- (100) Ca2AlF8 surface [#12], t_film = 8.8 Å: r2SCAN+D3(BJ)-ATM work function Φ 8.0 eV
- La2InGe [Amm2], (010) surface, 4.6 Å film: HSE06 work function Φ 3.0 eV
- (100) Mg4Ag3 surface [#139], t_film = 6.6 Å: HSE06 work function Φ 3.4 eV
- (11-20) YPt2Al surface [#166], t_film = 4.3 Å: HSE06 work function Φ 4.2 eV
- NiAs-type AlP [P63/mmc], (10-10) surface, 12.4 Å film: PBEsol work function Φ 5.7 eV
- (010) MoPd2Ge3 surface [#26], t_film = 9.3 Å: r2SCAN work function Φ 4.3 eV
- (10-11) YAlSi2 surface [#164], t_film = 6.7 Å: r2SCAN+SOC work function Φ 4.3 eV
- NbNiSi [P4/nmm], (100) surface, 5.3 Å film: r2SCAN work function Φ 4.4 eV
- (10-10) MoPd5 surface [#189], t_film = 4.1 Å: r2SCAN work function Φ 4.9 eV
- CaMgBi [I4/mmm], (100) surface, 9.0 Å film: r2SCAN+SOC work function Φ 3.6 eV
- (11-20) GaAlAs2 surface [#164], t_film = 11.2 Å: SCAN+rVV10 work function Φ 5.6 eV
- (10-11) In6Al7 surface [#166], t_film = 4.8 Å: HSE06 work function Φ 4.3 eV